Task: estimate the r2SCAN+rVV10 result for a rhodium (001) coating on lithium aluminate (100) (remark: this method failed a lab check: a work of adhesion's change between two substrates).
Answer: angle of contact 138 deg